First-principles data

## K2MgCrF6 in I4/mmm
DFT (LDA) results
remark: doubtful: it includes the strain energy of another functional's geometry
formation energy referenced to the C2/m phases of KCrF3 and KMgF3: 23.40 meV atom⁻¹